Simulation summary

Crystal & Symmetry & System & Method & Remark & Result \\
\hline
V_O near the a-SiO₂/a-InGaZnO₄ interface & - & 2.2 Å into the amorphous InGaZnO4 from interface 1, total charge +1, reaction: H in the O vacancy → the vacancy + H on a nearby anion & r2SCAN + transition-state theory with a kT/h prefactor & one path at one site in one model; may include a change elsewhere in the stack; the products have a lower arrangement; not checked against measurements & common logarithm of the zero-point-corrected back-reaction rate in s⁻¹ at 125 °C -1.7; common logarithm of the zero-point-corrected back-reaction rate in s⁻¹ at 400 °C 4.5 \\
isolated neutral Li–Ca atom pair & - & lowest state found, E(AB) − E(A) − E(B) & scalar-relativistic Hartree-Fock & not checked against measurements & energy relative to the separated atoms at R = 2.2 Å 1.561 eV; energy relative to the separated atoms at R = 2.4 Å 1.045 eV; energy relative to the separated atoms at R = 2.6 Å 0.660 eV; energy relative to the separated atoms at R = 2.8 Å 0.294 eV; energy relative to the separated atoms at R = 3 Å 0.072 eV \\
solid Ba(C13H25N2)2 (C13H25N2 has SMILES CC(=CC(C)=NC(C)(C)C)[N-]C(C)(C)C) & - & 4 formula units per primitive cell of the P21/c molecular crystal & r2SCAN-D4//rev-vdW-DF2 & the same calculation in rev-vdW-DF2 missed its lab check on differences between like compounds & static-lattice sublimation energy 134.4 kJ mol⁻¹; ΔH_subl at 298 K (est., static energy less 2RT) 129.5 kJ mol⁻¹; D4 London dispersion contribution to the sublimation energy (no vibrations) 99.7 kJ mol⁻¹ \\
O₃ on a fluorinated rutile TiO₂(110) slab with 5.2 terminal and 5.2 bridging F per square nanometre & - & molecular adsorption, coverage 0.87 nm⁻² & RPBE-D3//r2SCAN+rVV10 & not checked against measurements; depends on the slab's thickness; the surface is metastable, as it has a lower form & adsorption energy, negative when adsorption is favourable -0.12 eV \\
alpha-Al2O3 & R-3c & vacancy of O next to interstitial H, charge -1, C1 symmetry & HSE06 at r2SCAN's lattice & - & defect bond length d_H-Al (shortest) 1.530 Å \\
beta-Si3N4 & P63/m & Ge on Si's site next to interstitial H, charge -1, Cs symmetry, local vibrational mode: the 2nd highest of 2, a bend or wag of H across its bond to N & RPBE at r2SCAN's lattice & may lie within the host's longitudinal optical band & ν_harm 1146 1/cm \\
EtCpH(ads) on Mo(110) & - & EtCpH: 1-ethylcyclopentadiene & rev-vdW-DF2 & - & d_min(C–Mo), adsorbate C to surface Mo 2.22 Å; d_min(H–Mo), adsorbate H to surface Mo 2.07 Å; max. C-C bond length (adsorbate) 1.53 Å; C–H bond length in the adsorbate 1.15 Å \\
pristine tungsten (110) substrate & - & C atom (in C2H6N; bonded to 3 H and N; one of 2 alike) of the adsorbed product of the step SiMe3(NMe2) → SiMe3* + NMe2*, adsorbed at a surface density of 0.88 × 10¹⁴ per cm² & r2SCAN+rVV10 & the product may have lower forms & d_C-H 1.10 Å; d_C-N 1.47 Å; height above the topmost non-hydrogen atom of the adsorbate-free surface 2.7 Å \\